| crystal | system | functional | remark | C_Q (e²qQ/h) of ¹⁷O [MHz] | electric field gradient asymmetry parameter |
|---|---|---|---|---|---|
| a-InGaZnO4 (low density, 4.75 g/cc) | O atom (bonded to 2 In and 1 Zn at 1.90 to 2.10 Å), melt-quench model no. 6, without defects | DFT (r2SCAN) | such values missed their lab check; a learned potential made the glass | 4.98 | 0.71 |